Computed values

We ran HSE06 on r²SCAN geometries on a Zn atom (bonded to 4 O; 2.63 Å from the defect) at interstitial H (charge -1; as a hydroxyl; nearest metals Zn at 2.2 Å, In at 2.5 Å, Zn at 2.5 Å, Zn at 2.6 Å and Zn at 2.7 Å) in amorphous indium-zinc oxide (1:2 In:Zn) (remark: such values missed their lab check; a learned potential made the glass; it may ionize in a larger cell; metals trap two of the electrons, and in HSE06 such forms are almost never as stable as charge +1; includes a lasting rearrangement of the glass) and found that its quadrupole coupling C_Q of ⁶⁷Zn is 22.8 MHz.
We ran DFT-r2SCAN on a Zn atom (bonded to 4 O; 2.80 Å from the defect) at interstitial H (charge +1; as a hydroxyl; nearest metals Zn at 2.5 Å, Zn at 2.5 Å, Zn at 2.6 Å, Zn at 2.8 Å and Zn at 2.9 Å) in amorphous gallium-zinc oxide (1:5 Ga:Zn) (remark: such values missed their lab check; a learned potential made the glass; includes a lasting rearrangement of the glass) and found that its quadrupole coupling C_Q of ⁶⁷Zn is -11.9 MHz and its field-gradient asymmetry η is 0.84.
When a Zn atom (bonded to 4 O; 2.93 Å from the defect) at interstitial H (charge +1; as a hydroxyl; nearest metals In at 2.4 Å, Zn at 2.4 Å, Zn at 2.5 Å, Zn at 2.6 Å and Zn at 2.7 Å) in amorphous 2:1:3 indium-gallium-zinc oxide is calculated with LAK on r²SCAN geometries (remark: such values missed their lab check; a learned potential made the glass; the sign means little, as η is near 1), the quadrupole coupling C_Q of ⁶⁷Zn is 22.8 MHz.
We ran LAK on r²SCAN geometries on a Zn atom (bonded to 5 O; 2.84 Å from the defect) at interstitial H (charge -1; as a hydroxyl; nearest metals Zn at 2.4 Å, Zn at 2.4 Å, Zn at 2.4 Å, Ga at 2.6 Å and In at 2.7 Å) in amorphous 5:1:6 indium-gallium-zinc oxide (remark: such values missed their lab check; a learned potential made the glass; it may ionize in a larger cell; metals trap two of the electrons, and in HSE06 such forms are almost never as stable as charge +1; includes a lasting rearrangement of the glass) and found that its quadrupole coupling C_Q of ⁶⁷Zn is 20.6 MHz.